Calculated properties

compound	case	theory	remark	intrinsic coercive field from the path's steepest slope (forward) [MV/cm]	intrinsic coercive field from the path's steepest slope (backward) [MV/cm]
ferroelectric orthorhombic (Pca2_1) HfO2 with 3.12% uncompensated oxygen vacancies (per O site)	(001) film at 0% biaxial strain, Hf32O62 cell, uniform polarization reversal through the tetragonal structure	r2SCAN+rVV10	this method missed its lab check; real films switch at far lower fields	18.7	18.7
HfO2 in the polar orthorhombic Pca2₁ phase with Al on 12.5% of the cation sublattice, layered by filling adjacent cation planes ⊥ b in turn, and charge-compensating vacancies on 3.12% of O sites	stress-free, Hf28Al4O62 cell, uniform polarization reversal through the tetragonal structure	DFT (LDA)	the same calculation in r2SCAN+rVV10 missed its lab check; the tetragonal structure is distorted; real films switch at far lower fields	28.3	14.3
polar orthorhombic (Pca21) HfO2 with La on 6.25% of the cation sites and compensating vacancies on 1.56% of the O sites	stress-free, one quasi-random Hf30La2O63 cell, uniform polarization reversal with oxygen crossing the cation planes, through Pbcm	DFT-r2SCAN	the same calculation in r2SCAN+rVV10 missed its lab check; real films switch at far lower fields	18.5	18.2
polar orthorhombic (Pca21) HfO2 with Bi on 6.25% of the cation sites and compensating vacancies on 1.56% of the O sites	stress-free, one quasi-random Hf30Bi2O63 cell, uniform polarization reversal through the tetragonal structure	DFT (LDA)	the same calculation in r2SCAN+rVV10 missed its lab check; the tetragonal structure is distorted; real films switch at far lower fields	16.8	11.6
polar orthorhombic (Pca21) ZrO2 with Pb on 3.12% of the cation sites and compensating vacancies on 1.56% of the O sites	stress-free, one quasi-random Zr31PbO63 cell, uniform polarization reversal with oxygen crossing the cation planes, through Pbcm	r2SCAN+rVV10	this method missed its lab check; real films switch at far lower fields	13.2	13.2
wurtzite AlN with B on 4.17% of the cation sites	(0001) film at -1% biaxial strain, one quasi-random Al46B2N48 cell, uniform polarization reversal through the layered hexagonal structure	DFT-r2SCAN	the same calculation in r2SCAN+rVV10 missed its lab check; real films switch at far lower fields	41.9	41.9
polar orthorhombic (Pca21) HfO2 with Al on 6.25% of the cation sites and compensating vacancies on 1.56% of the O sites	(111) film at -1% biaxial strain, one quasi-random Hf30Al2O63 cell, uniform polarization reversal through the tetragonal structure	DFT (LDA)	the same calculation in r2SCAN+rVV10 missed its lab check; the tetragonal structure is distorted; real films switch at far lower fields	7.6	6.5
wurtzite AlN with Lu on 16.7% of the cation sites	(0001) film at -1% biaxial strain, one quasi-random Al40Lu8N48 cell, uniform polarization reversal through the layered hexagonal structure	DFT-r2SCAN	the same calculation in r2SCAN+rVV10 missed its lab check; real films switch at far lower fields	37.2	37.1
antimony-doped wurtzite GaN (4.17% of cation sites)	stress-free, one quasi-random Ga46Sb2N48 cell, uniform polarization reversal through the layered hexagonal structure	DFT-r2SCAN	the same calculation in r2SCAN+rVV10 missed its lab check; real films switch at far lower fields	38.3	38.2
polar orthorhombic (Pca21) ZrO2 with Gd on 6.25% of the cation sites and compensating vacancies on 1.56% of the O sites	(001) film at -1% biaxial strain, one quasi-random Zr30Gd2O63 cell, uniform polarization reversal with the polar and spacer layers swapping roles	r2SCAN+rVV10	this method missed its lab check; real films switch at far lower fields	5.6	4.9
lanthanum-doped wurtzite Ga0.75Sc0.25N (8.33% of cation sites)	stress-free, one quasi-random Ga32Sc12La4N48 cell, uniform polarization reversal through the layered hexagonal structure	r2SCAN+rVV10	this method missed its lab check; real films switch at far lower fields	24.3	24.3
lanthanum-doped wurtzite Al0.67Sc0.33N (8.33% of cation sites)	stress-free, one quasi-random Al28Sc16La4N48 cell, uniform polarization reversal through the layered hexagonal structure	r2SCAN+rVV10	this method missed its lab check; real films switch at far lower fields	19.5	20.8
Al–Ti co-doped polar o-phase HfO2 (Pca2_1) with Al on 12.5% and Ti on 6.25% of cation sites, compensated by vacancies on 3.12% of O sites	stress-free, one quasi-random Hf26Al4Ti2O62 cell, uniform polarization reversal with oxygen crossing the cation planes, through Pbcm	DFT-r2SCAN	the same calculation in r2SCAN+rVV10 missed its lab check; the polar phase is strongly distorted; real films switch at far lower fields	16.6	14.3
polar orthorhombic (Pca21) Hf0.5Zr0.5O2 with Gd on 12.5% of the cation sites and Ta on 12.5% of the cation sites	stress-free, one quasi-random Hf12Zr12Gd4Ta4O64 cell, uniform polarization reversal with the polar and spacer layers swapping roles	DFT-PBEsol	the same calculation in r2SCAN+rVV10 missed its lab check; another path to the same state is lower; real films switch at far lower fields	10.7	12.6
polar orthorhombic (Pca21) HfO2 with B on 6.25% of the cation sites and compensating vacancies on 1.56% of the O sites	stress-free, one quasi-random Hf30B2O63 cell, uniform polarization reversal with the polar and spacer layers swapping roles	DFT-PBEsol	the same calculation in r2SCAN+rVV10 missed its lab check; another path to the same state is lower; real films switch at far lower fields	11.0	3.0
Gd–Ti co-doped polar o-phase ZrO2 (Pca2_1) with Gd on 6.25% and Ti on 3.12% of cation sites, compensated by vacancies on 1.56% of O sites	stress-free, one quasi-random Zr29Gd2TiO63 cell, uniform polarization reversal with oxygen crossing the cation planes, through Pbcm	DFT-r2SCAN	the same calculation in r2SCAN+rVV10 missed its lab check; real films switch at far lower fields	13.9	15.0
polar orthorhombic (Pca21) Hf0.5Zr0.5O2 with V on 6.25% of the cation sites and N on 3.12% of the anion sites	stress-free, one quasi-random Hf15Zr15V2O62N2 cell, uniform polarization reversal through the tetragonal structure	DFT-r2SCAN	the same calculation in r2SCAN+rVV10 missed its lab check; real films switch at far lower fields	10.7	14.7
polar orthorhombic HfO2 (space group Pca2_1) with 3.12% of the cations replaced by La and 3.12% by Ta	stress-free, one quasi-random Hf30LaTaO64 cell, uniform polarization reversal through the tetragonal structure	DFT (LDA)	the same calculation in r2SCAN+rVV10 missed its lab check; real films switch at far lower fields	17.0	17.1
polar orthorhombic (Pca21) Hf0.5Zr0.5O2 with Gd on 6.25% of the cation sites, Ti on 3.12% of the cation sites and compensating vacancies on 1.56% of the O sites	stress-free, one quasi-random Zr15Hf14Gd2TiO63 cell, uniform polarization reversal through the tetragonal structure	DFT-r2SCAN	the same calculation in r2SCAN+rVV10 missed its lab check; real films switch at far lower fields	9.2	8.7
polar orthorhombic (Pca21) ZrO2 with Ga on 6.25% of the cation sites and F on 3.12% of the anion sites	stress-free, one quasi-random Zr30Ga2O62F2 cell, uniform polarization reversal with the polar and spacer layers swapping roles	DFT-PBEsol	the same calculation in r2SCAN+rVV10 missed its lab check; real films switch at far lower fields	8.8	4.1
polar orthorhombic (Pca21) HfO2 with Mg on 3.12% of the cation sites and compensating vacancies on 1.56% of the O sites	(111) film at -2% biaxial strain, one quasi-random Hf31MgO63 cell, uniform polarization reversal through the tetragonal structure	DFT-PBEsol	the same calculation in r2SCAN+rVV10 missed its lab check; real films switch at far lower fields	13.9	10.9
ytterbium-doped wurtzite GaN (25% of cation sites)	stress-free, one quasi-random Ga36Yb12N48 cell, uniform polarization reversal through the layered hexagonal structure	DFT-PBEsol	the same calculation in r2SCAN+rVV10 missed its lab check; real films switch at far lower fields	25.6	24.6
polar orthorhombic (Pca2_1) ZrO2, Sn on 6.25% of cation sites, uncompensated O vacancies on 1.56% of O sites	stress-free, one quasi-random Zr30Sn2O63 cell, uniform polarization reversal through the tetragonal structure	DFT-r2SCAN	the same calculation in r2SCAN+rVV10 missed its lab check; real films switch at far lower fields	6.8	4.5
polar orthorhombic (Pca21) Hf0.5Zr0.5O2 with Y on 6.25% of the cation sites and compensating vacancies on 1.56% of the O sites	(001) film at +1% biaxial strain, one quasi-random Hf15Zr15Y2O63 cell, uniform polarization reversal with oxygen crossing the cation planes, through Pbcm	DFT (LDA)	the same calculation in r2SCAN+rVV10 missed its lab check; real films switch at far lower fields	17.3	16.5